Compound, System, Functional, Remark, Theoretical mean energy of the majority-spin Mo d level in the gap (above the valence band edge) [eV], Theoretical bottom of the majority-spin Mo d level in the gap (above the valence band edge) [eV], Theoretical top of the majority-spin Mo d level in the gap (above the valence band edge) [eV], Filling of the majority-spin Mo d level in the gap [%], Share on Mo of the majority-spin Mo d level in the gap [%]
"ZnO:Mo (P63mc, [Mo] = 2.6×10²¹ cm⁻³, 6.25% of Zn sites)", "neutral dopants in a periodic supercell, undoped r2SCAN lattice parameters, without SOC", HSE06 on r²SCAN geometries, not checked against measurements; its carriers are neither clearly free nor bound, 1.55, 1.47, 1.64, 100, 74